* Ga2AlAs3 (space group Cmc2_1), Cmc21 ordering, 44% unlike pairs: r2SCAN meta-GGA total energy minus that of the Cmc21 configuration in which 33% of pairs are unlike 0.591 meV atom⁻¹